Formula, Space group, Functional, Remark, Total magnetic moment per atom [μ_B/atom]
IrRe3Si4, R3, r2SCAN, -, 0.00
AuBr, P4/nmm, r2SCAN, -, 0.00
Y3Sb5O12, I-43m, r2SCAN, -, 0.00
K2Ni2(SO4)3, P213, r²SCAN+U, the magnetic order is undecided, 0.00
Mo3W2Mg3N10, Cmcm, r2SCAN, the magnetic order is undecided, 0.05
La2BaSi2O8, R-3, r2SCAN, -, 0.00
Ti3Mg2O8, Pmn21, r²SCANh, -, 0.00
BiTl, R-3m, r2SCAN, -, 0.00
SrNaP, P-62m, r²SCAN+rVV10, -, 0.00
NbHfBaCsO6, F-43m, r2SCAN, -, 0.00
Zn3P2O8, R-3m, PBEsol, -, 0.00
LuHgF5, C2/c, PBE0, -, 0.00
Al2Cr3Ge4, Fdd2, r2SCAN, -, 0.00
SnSr3O4, I-43m, r2SCAN, -, 0.00
HfAl6Ga4Pb3O20, C2/m, r2SCAN, -, 0.00
Bi3Na, Pmmm, r2SCAN, -, 0.00
Al2Zn5Mg2O14H14Br4Cl2F4, P-1, r²SCAN+rVV10, -, 0.00
KGeNbO5, Pna21, r2SCAN, -, 0.00
SiSeS, Pmmn, r²SCAN+rVV10, -, 0.00
BiSb, Pmma, r²SCAN+rVV10, -, 0.00
AgSi2AsP2, Imm2, r2SCAN, -, 0.00
Co17P8, Fm-3m, r2SCAN, the magnetic order is undecided, 0.00
Fe5Mn3O12, R-3, r²SCAN+U, -, 0.00
Nb2TiC3, I4/mmm, r2SCAN, -, 0.00